{"compound": "amorphous arsenic-antimony-selenium (27 at.% As, 23 at.% Sb and 50 at.% Se)", "method": "r2SCAN+rVV10", "remark": "a learned potential made the glass", "clamped-ion relative permittivity": 11.0, "static dielectric constant (electronic + ionic)": 23.7}